DFT results

Hf₅ZrAs₈ (I4̄, tetragonal) | PET-OMAD-S (machine-learned potential) | bulk modulus K: 121 GPa